Simulation summary

r2SCAN on r2SCAN+rVV10 geometries gives the adsorbed product of the step O-SiHCl2* + H2O → O-SiHCl(OH)* + HCl (earlier: SiHCl3 binds at O-H and loses Cl as HCl) on OH-terminated amorphous SiO2 (4.1 OH nm⁻²) (adsorbate coverage of 0.69 per nm²) (remark: one small patch, and a learned potential made the glass; the surface is metastable, as it has a lower form; the product may have lower forms) a change in vacuum level on adsorption (after minus before) of 0.18 eV.

HSE06 hybrid DFT predicts that oxygen-vacancy–hydrogen complex near the interface of an amorphous HfO2 film on amorphous In3GaZn2O8 (z = 6.4 Å into amorphous In3GaZn2O8, with z = 0 at interface 1) (remark: one site in one model; a lower structure may be missing; the passivant doesn't stay bonded at the defect; a nearby site is lower; a lower state of another sort isn't counted; not checked against measurements) has an energy required to remove the H atom to a free atom, with the Fermi level at the VBM of amorphous In3GaZn2O8 of 4.79 eV, a H binding energy with EF at midgap of a-In3GaZn2O8 (free-atom reference, positive = bound) of 3.66 eV and a binding energy Eb referenced to an isolated H atom, positive for a bound state, for the Fermi level at the conduction band minimum of amorphous In3GaZn2O8 of 2.53 eV.

r2SCAN+rVV10 on rev-vdW-DF2 geometries gives an ordered monolayer of the thiol C12H26S (R-SH → RS* + ½ H2, R = dodecyl) on bare Cu(100) surface (remark: not checked against measurements; without the metal adatoms that real thiolates bind; a small difference, which magnifies errors) a reaction energy per additional molecule as coverage goes from 3.94 to 4.51 nm⁻² (negative if favourable) of -2.4 eV and a reaction energy per additional molecule as coverage goes from 4.51 to 5.26 nm⁻² (negative if favourable) of -2.5 eV.

r2SCAN+rVV10 predicts that anatase TiO2 with 1 Er for Ti and 1 Ta for Ti in 8 formula units (lowest arrangement found, stress-free) (remark: this method missed its lab check; these methods wrongly put other TiO2 phases below rutile) has a relative energy (rutile = 0) of -2.9 meV per formula unit.